First-principles data

Si, Au on a lattice site, charge +1, spin 1, about Cs symmetry, nucleus: Si with 3 Si at 2.34 to 2.35 Å and 1 Au at 2.44 Å, 2.44 Å from the atom with the most spin by r2SCAN on HSE06 geometries (remark: the ground state is unsure; the isotropic part lacks core polarization) => ²⁹Si isotropic hf coupling (A$_{xx}$ + A$_{yy}$ + A$_{zz}$)/3 -46.2 MHz, A$_{dip}$(²⁹Si) (A∥ = A$_{iso}$ + 2A_dip) -15.8 MHz